Simulation summary

An In atom (bonded to 6 O; 2.42 Å from the defect) at interstitial H (charge -1; as a hydroxyl; nearest metals Zn at 2.3 Å, In at 2.4 Å, Zn at 2.4 Å, Zn at 2.5 Å and Zn at 2.8 Å) in non-crystalline InGaZnO₄ was studied in LAK on r2SCAN geometries (remark: such values missed their lab check, which had only other elements; a learned potential made the glass; it may ionize in a larger cell; metals trap two of the electrons, and in HSE06 such forms are almost never as stable as charge +1; includes a lasting rearrangement of the glass), where its QCC C_Q for In-115 equals -137 MHz.
An In atom (bonded to 6 O; to 5 O without the defect; 2.57 Å from the defect) at interstitial H (charge +1; as a hydroxyl; nearest metals Zn at 2.3 Å, In at 2.6 Å, In at 2.6 Å, Zn at 2.6 Å and In at 3.0 Å) in amorphous phase of In-Ga-Zn-O with 4:2:3 cation stoichiometry was studied in LAK on r2SCAN geometries (remark: such values missed their lab check, which had only other elements; a learned potential made the glass; the structure isn't a minimum in HSE06; includes a lasting rearrangement of the glass), where its QCC C_Q for In-115 equals 315 MHz.